{"formula": "BaZrO₃ perovskite (2 N_O + 1 O vacancy per 8 f.u.)", "case": "lowest arrangement found, stress-free, space group Pm, pseudocubic axes a ≤ b ≤ c", "xc": "PBEsol on r2SCAN+rVV10 geometries", "remark": "not checked against measurements", "mean Born effective charge of O along a [e]": -3.06, "mean Born effective charge of O along b [e]": -2.96, "mean Born effective charge of O along c [e]": -2.78, "mean Born effective charge of N along a [e]": -2.15, "mean Born effective charge of N along b [e]": -3.74, "mean Born effective charge of N along c [e]": -3.83}
{"formula": "BaTiO₃ perovskite with 4 Ba→K and 4 Ti→Nb substitutions per 8 formula units", "case": "one quasi-random cell, stress-free, space group Cc, pseudocubic axes a ≤ b ≤ c", "xc": "PBEsol on r2SCAN+rVV10 geometries", "remark": "not checked against measurements", "mean Born effective charge of O along a [e]": -3.08, "mean Born effective charge of O along b [e]": -3.05, "mean Born effective charge of O along c [e]": -3.05}
{"formula": "perovskite SrTiO₃ with 2 Sr replaced by Ca and 2 Ti by Hf in a supercell of 8 formula units", "case": "one quasi-random cell, stress-free, space group P1, pseudocubic axes a ≤ b ≤ c", "xc": "PBEsol on r2SCAN+rVV10 geometries", "remark": "not checked against measurements", "mean Born effective charge of O along a [e]": -3.01, "mean Born effective charge of O along b [e]": -3.01, "mean Born effective charge of O along c [e]": -2.83}
{"formula": "perovskite CaTiO₃ with 2 Ca replaced by Na and 2 Ti by Ta in a supercell of 8 formula units", "case": "one quasi-random cell, stress-free, space group P1, pseudocubic axes a ≤ b ≤ c", "xc": "PBEsol on r2SCAN+rVV10 geometries", "remark": "not checked against measurements", "mean Born effective charge of O along a [e]": -3.06, "mean Born effective charge of O along b [e]": -3.05, "mean Born effective charge of O along c [e]": -2.94}